Computed values

- amorphous InGaZnO4 (cooled at 270 K/ps), O atom (neighbours Ga at 1.90 Å (which has 5 O), Ga at 2.04 Å (5 O), In at 2.12 Å (6 O), In at 2.30 Å (6 O)), defect-free, quenched sample 7: HSE06 ΔSCF on r²SCAN geometries (remark: not checked against measurements; a learned potential made the glass) core-level O 1s binding-energy shift (relative to its element's mean in the defect-free film) 0.02 eV